Q: What does r2SCAN give for the Si–O complex (Si$_{\mathrm{C}}$–O$_{\mathrm{i}}$) in 4H-carborundum (4H host, defect of charge +2 at the C site having 4 Si atoms between 1.88 and 1.90 Å away) (remark: such values missed their lab check)?
A: The ΔE$_{B}$(C 1s) w.r.t. perfect bulk (initial-state approx., 1 atom, 2.3 Å from defect center) is 2.42 eV, the initial-state C 1s core-level binding-energy shift relative to the perfect crystal (single atom 2.9 Å from the defect center, lower value of the 2 inequivalent sites at that distance) is 0.71 eV, the initial-state ΔE$_{B}$(C 1s) w.r.t. perfect crystal (one atom at r = 2.9 Å from defect center, higher-valued of 2 site types at this r) is 0.86 eV, the ΔE$_{B}$(C 1s) w.r.t. perfect bulk (initial-state approx., 1 atom, 3.2 Å from defect center) is 1.12 eV, the initial-state C 1s core-level binding-energy shift relative to the perfect crystal (single atom 3.3 Å from the defect center, lower value of the 2 inequivalent sites at that distance) is 0.59 eV and the initial-state ΔE$_{B}$(C 1s) w.r.t. perfect crystal (one atom at r = 3.3 Å from defect center, higher-valued of 2 site types at this r) is 0.69 eV.

Q: What does r2SCAN give for Mg on C's site next to O on C's site in C [Fd-3m] (charge -2) (remark: such values missed their lab check)?
A: The carbon 1s initial-state chemical shift in binding energy, referenced to the perfect lattice and averaged over the 2 atoms in the lower-valued of 2 distinct sets lying 2.9 Å from the centre of the defect is -1.87 eV, the carbon 1s initial-state chemical shift in binding energy, referenced to the perfect lattice and averaged over the 2 atoms in the higher-valued of 2 distinct sets lying 2.9 Å from the centre of the defect is -1.07 eV, the ΔE$_{B}$(C 1s) w.r.t. perfect bulk (initial-state approx., 1 atom, 3.0 Å from defect center) is -1.05 eV and the ΔE$_{B}$(C 1s) w.r.t. perfect bulk (initial-state approx., 1 atom, 3.3 Å from defect center) is -0.89 eV.